First-principles data

Ru(CH3C(CH)CHC(CH2)CH3) adsorbed on Ru(10-15) precovered with 13.3 O per nm² (A = 1.35 nm²) was studied in rev-vdW-DF2 (remark: the layer rearranges into a higher form than its reference, and a lower one may exist; the search may have missed a lower arrangement of the layer), where its r_max(Ru–C), adsorbate-internal bonds equals 2.41 Å and its length of the longest C-C bond within the adsorbed species equals 1.50 Å. Within rev-vdW-DF2, RuCp2 adsorbed on Al-terminated RuAl(100) precovered with 3.1 CH3CH(CH2)CH3 per nm² (A = 1.61 nm²) is found to have a r_max(Ru–C), adsorbate-internal bonds of 2.19 Å and a length of the longest C-C bond within the adsorbed species of 1.44 Å.